First-principles data

[r2SCAN+SOC] Fe3NiAs4 [Pm, No. 6]: nickel orbital moment m_orb for the [0.41 0 1] spin direction = -0.003 μB
[hybrid DFT (HSE06)] CsV4S8 [C2, No. 5]: theoretical minimum direct band gap = 0.61 eV
[DFT (r2SCAN)] Ba4AlIr2O10 [Cmc2_1, No. 36]: theoretical band gap with SOC = 0.13 eV
[revTPSS] Rb3Sb2Br9 [P-3m1, No. 164]: formation energy per atom = -1.2 eV per atom